First-principles data

amorphous InGaZnO4, Ga atom (bonded to 5 O; 2.89 Å from the defect) at interstitial H (charge +1; as a hydroxyl; nearest metals Ga at 2.4 Å, Zn at 2.4 Å, Zn at 2.5 Å, Zn at 2.8 Å and Ga at 2.9 Å) by HSE06 on r²SCAN geometries (remark: such values missed their lab check; a learned potential made the glass) => quadrupole interaction constant C_Q of the ⁷¹Ga nucleus 12.5 MHz